Computed values

* AgI3 in R-3m: LDA (remark: without LO-TO splitting) highest zone-center phonon frequency 139 cm⁻¹
* Cu5Ag in P-6m2: PBEsol (remark: without LO-TO splitting) highest zone-center phonon frequency 254 cm⁻¹
* Al6AsSb5 in Pmm2: PBEsol formation energy -0.2 eV per atom
* Nb2C in P-3m1, +2.4% biaxial strain in the (10-10) plane: HISS volume 14 Å³ per atom
* Cd3HgZn2Te5Se in Cm: Stillinger-Weber (force field) shear modulus (Hill average) 20.57 GPa, Young's modulus (Hill average) 54.02 GPa, highest zone-centre vibration of the computed cell 283.9 cm⁻¹, energy of mixing from Cd3HgZn2Te6 and Cd3HgZn2Se6 in the Cm structure 6.005 meV/atom, Poisson's ratio (Hill average) 0.313, longitudinal speed of sound in a polycrystal 3.492 km/s
* Hf4AuZn in Cmmm: r²SCAN density 13.54 g/cm³, mean distance to the nearest neighbour 2.937 Å, lattice constant a 4.547 Å, lattice constant b 11.57 Å, lattice constant c 4.551 Å, mean distance from the Au site to its 12 nearest neighbours 3.031 Å
* AgYScAl in F-43m: r²SCAN density of states within about 0.2 eV of the Fermi level 0.650 states/eV per atom, mean Fermi velocity 3.383 10⁵ m/s, Drude plasma energy (mean over directions) 3.189 eV, resistivity times mean free path, ρλ (mean over directions) 19.57 10⁻¹⁶ Ω m²
* RbLi2Sb in R-3m: WC volume 29 Å³ per atom
* KLaPo2 in P63/mmc: r²SCAN hole mass (harmonic mean over directions) 0.520 m_e, shear modulus (Hill average) 13.56 GPa, Young's modulus (Hill average) 34.19 GPa, elastic constant C11 44.25 GPa, elastic constant C12 15.90 GPa
* SrPdSi3 in I4mm: r²SCAN (remark: without LO-TO splitting) highest zone-center phonon frequency 343 cm⁻¹
* Si3CGe2 in I-4m2: HSEsol volume 17 Å³ per atom
* TlIn4I2Br3 in Imm2: PET-MAD-S 1.6 (machine-learned potential) formation energy -0.8 eV per atom
* Al2SnSe in I-42d, +3% biaxial strain in the (110) plane: r²SCAN (remark: without LO-TO splitting) highest zone-center phonon frequency 336 cm⁻¹
* MgHg5SSe5 in Cm: WC density of states within about 0.4 eV of the Fermi level 0.101 states/eV per atom
* Mg2Sc2Rh3 in R-3m: r²SCAN density of states within about 0.2 eV of the Fermi level 0.419 states/eV per atom
* TaWNi in Ima2: MS-PBEl density of states within about 0.4 eV of the Fermi level 0.797 states/eV per atom, energy of mixing from W2Ni and Ta2Ni in the I4/mcm structure -19.66 meV/atom
* ZrPtIn in P63/mmc: LDA density of states within about 0.2 eV of the Fermi level 0.468 states/eV per atom
* Ni2InSn in P63/mmc: PBEsol bulk modulus 130 GPa
* GaBr2I in P63/mmc, -1.5% biaxial strain in the (11-20) plane: PBEsol computed band gap 0.8 eV
* WNbS3Te in P3m1: HSE06+D3(BJ) elastic constant C33 101.5 GPa, elastic constant C44 18.37 GPa, Poisson's ratio (Hill average) 0.237
* AgBiOSe in P4/nmm, -1.5% biaxial strain in the (110) plane: LDA lowest optical phonon at the zone centre (negative if imaginary) 41.82 cm⁻¹
* ordered In0.5Al0.5N in P-4m2: HSE06@PBE computed smallest direct gap 2.253 eV [lab value: In0.5Al0.5N (alloy, wurtzite, P63mc): optical gap = 2.56 eV (film, sputtered on sapphire, degenerate n-type 10^20-10^21 cm-3, Burstein-Moss shifted)]
* FeZnSn2O6 in R3: PBEsol (remark: without LO-TO splitting) highest zone-center phonon frequency 563 cm⁻¹
* MnGeN2 in P63/mmc, on the lattice of CoGeN2: HSE06 density of states within about 0.2 eV of the Fermi level 0.110 states/eV per atom, spin polarisation near the Fermi level 69.03 %, largest spin moment on one atom 2.810 μB [lab value: unstrained MnGeN2 (phase not stated): ordered moment = 4.8 μB (for Mn, 4.2 K)]